Simulation summary

* monoclinic Ba1 Pb3 Se6 Sr2 (#12): PBEsol transverse elastic wave velocity in the polycrystal 2.006 km/s, Debye temperature from elastic constants 213.7 K
* orthorhombic Br3 Cl1 F4 K1 Rb3 (#38): PBEsol transverse elastic wave velocity in the polycrystal 1.516 km/s, Debye temperature from elastic constants 172.6 K
* triclinic Au1 Cu1 Ga1 In1 Se3 Te1 (#1): PBEsol transverse elastic wave velocity in the polycrystal 1.750 km/s, Debye temperature from elastic constants 199.4 K
* orthorhombic Cl3 Li2 Tl1 (#71): PBEsol transverse elastic wave velocity in the polycrystal 1.792 km/s, Debye temperature from elastic constants 213.5 K
* monoclinic Mg1 Se4 Te1 Zn4 (#8): PBEsol transverse elastic wave velocity in the polycrystal 2.186 km/s, Debye temperature from elastic constants 252.0 K
* Nb5Ge (Cmmm): PBEsol transverse elastic wave velocity in the polycrystal 2.040 km/s, Debye temperature from elastic constants 267.6 K
* monoclinic Ba1 Ca2 O5 Sr2 (#12): PBEsol transverse elastic wave velocity in the polycrystal 3.417 km/s, Debye temperature from elastic constants 445.9 K
* RbCsAg3AuP2 (Cm): PET-OMat-S (machine-learned potential) transverse elastic wave velocity in the polycrystal 0.844 km/s, Debye temperature from elastic constants 88.26 K
* orthorhombic Al4 Ca1 Pb2 Pt2 Sr1 (#38): SevenNet-0 (machine-learned potential) (remark: doubtful: it relaxed to a cell whose proportions differ from the given one's by over 8%) transverse elastic wave velocity in the polycrystal 1.334 km/s, Debye temperature from elastic constants 156.6 K
* monoclinic Al1 In3 P3 Sb1 (#6): PBEsol transverse elastic wave velocity in the polycrystal 2.461 km/s, Debye temperature from elastic constants 276.2 K
* orthorhombic Au6 Ca1 Li2 Mg3 (#65): MACE-MPA-0 (machine-learned potential) transverse elastic wave velocity in the polycrystal 1.319 km/s, Debye temperature from elastic constants 166.8 K
* monoclinic Co2 Gd2 Ge3 Si3 (#5): MACE-MPA-0 (machine-learned potential) transverse elastic wave velocity in the polycrystal 2.954 km/s, Debye temperature from elastic constants 381.9 K